DFT results

tetragonal (P42/nmc) ZrO2 with Si on 12.5% of the cation sites, the dopants occupying adjacent cation planes in turn, normal to the b axis of the polar phase, σ = 0, Zr28Si4O64 supercell / DFT-LDA (remark: the same calculation in r2SCAN+rVV10 missed its lab check) / mean static permittivity (at fixed strain) 27.9 / lowest principal static permittivity (at fixed strain) 26.1 / middle principal static permittivity (at fixed strain) 26.2 / highest principal static permittivity (at fixed strain) 31.4
clean α-Al2O3(0001) surface, C atom (bonded to H and 2 O) of intact adsorbed HCOOH, 0.73 nm⁻² coverage / r2SCAN+rVV10 (remark: at best metastable, as a reacted form is lower) / bond length C-H 1.09 Å / shortest bond length C-O 1.23 Å / longest bond length C-O 1.31 Å / height above the adsorbate-free surface's top heavy atom 2.5 Å
a-HfO2 (6.7 OH/nm²), reaction Mo(C6H6)2 → Mo(C6H6)* + C6H6, at a gas pressure of 10 Pa, in a 1.19 nm² simulation cell / transition-state theory on rev-vdW-DF2//r2SCAN+rVV10 (remark: this method missed its lab check on sticking probabilities; a lower path may exist; a structure isn't fully relaxed; one patch of a glass that a learned potential made; the saddle covers only part of the step; the saddle may be that of another motion) / log10 of the reaction probability per collision (250 °C) -11.0
reaction Ti(N(CH3)2)* + H* → Ti* + HN(CH3)2* on Si-terminated C54-TiSi2(111) / r2SCAN+rVV10//rev-vdW-DF2 (remark: the same calculation in rev-vdW-DF2 missed its lab check; only an estimate, as no saddle converged) / activation barrier from the separately adsorbed reactants 1.22 eV
a-HfO2-coated a-Al2O3, interstitial H (charge +1; 1.9 Å into the amorphous Al2O3 from the interface; nearest its centre are H at 0.0 Å, O at 1.0 Å and O at 2.3 Å) in a stack / PBEsol on HSE06 geometries (remark: atoms' shifts narrowly missed their lab check; one small model of the interface) / initial-state O 1s binding-energy shift caused by the defect (one atom 2.6 Å from the defect's centre) 0.32 eV / initial-state O 1s binding-energy shift caused by the defect (one atom 2.9 Å from the defect's centre) 0.33 eV / initial-state Al 2p binding-energy shift caused by the defect (one atom 3.0 Å from the defect's centre) 0.12 eV / initial-state O 1s binding-energy shift caused by the defect (one atom 3.1 Å from the defect's centre, the lower in value of 2 sorts there) 0.44 eV / initial-state O 1s binding-energy shift caused by the defect (one atom 3.1 Å from the defect's centre, the higher in value of 2 sorts there) 0.51 eV / initial-state O 1s binding-energy shift caused by the defect (one atom 3.3 Å from the defect's centre, the lower in value of 2 sorts there) 0.21 eV
H-terminated Si(001)-(2×1) with rebonded SB steps, reaction Cl(g) + H* → HCl(g) (abstraction by a radical) at a surface Si atom that is rebonded to a step, 4.73 nm² surface cell / RPBE//r2SCAN+rVV10 (remark: not checked against measurements; the path is probably at a poor site) / reaction energy (from the separated reactants to the separated products) -1.13 eV / reaction energy (from the separated reactants to the adsorbed products, before desorption) -1.16 eV / desorption energy of the gaseous product 0.02 eV
bare copper(111), HfCl4 adsorbed on a full inhibitor layer of ethanol (bound by EtOH → C2H5O* + ½ H2; 4.7 per nm²), 1.48 nm² supercell / optB88-vdW//r2SCAN+rVV10 (remark: not checked against measurements) / molecular adsorption energy (negative if bound) -0.48 eV
the gas-phase ion-pair formation e⁻ + TaO(NH2) → Ta(NH2)⁺ + O⁻ + e⁻ / CCSD(T)//ωB97X-D3(BJ) (remark: not checked against measurements; a ground state's spin is unsure) / thermochemical threshold energy at 0 K 13.74 eV
an isolated pair of neutral Al and Mn atoms, lowest electronic state found, classical scattering by the repulsive part of the potential, Mn striking Al at rest, by laboratory energy / scalar-relativistic r2SCAN (remark: not checked against measurements) / nuclear stopping cross section (at 304 eV) 398 eV Å² / nuclear stopping cross section (at 911 eV) 695 eV Å² / nuclear stopping cross section (at 3036 eV) 1060 eV Å² / nuclear stopping cross section (at 9108 eV) 1440 eV Å²
Al5W [P6_322, #182], W–vacancy pair on the Al sublattice / r2SCAN + transition-state theory with r2SCAN vibrations (remark: this method missed its lab check on diffusion in compounds; a lower path may exist) / log10 of the defect's own diffusion coefficient in cm²/s at 300 °C (along c) -23.0
a-InGaZnO (In:Ga:Zn = 5:1:3), O atom (neighbours Ga at 1.80 Å (which has 3 O), Zn at 1.91 Å (4 O), Zn at 1.96 Å (4 O); 2.73 Å from the defect) at an O vacancy holding one H (charge -1; as H on metal; the missing O was bonded to 2 In, 1 Ga and 1 Zn; nearest metals Ga at 2.0 Å, In at 2.2 Å, In at 2.2 Å, Zn at 2.3 Å and In at 3.4 Å) / r2SCAN meta-GGA (remark: such values missed their lab check; a learned potential made the glass; it may ionize in a larger cell; metals trap two of the electrons, and in HSE06 such forms are almost never as stable as charge +1) / quadrupole coupling C_Q of ¹⁷O 5.09 MHz / field-gradient asymmetry η 0.80
the gas-phase dissociation NiCl2 → NiCl + Cl / B2GP-PLYP-D3(BJ)//ωB97X-D3(BJ) (remark: not checked against measurements; spin-contaminated; an electronic state is unsure) / bond dissociation energy at 0 K 4.28 eV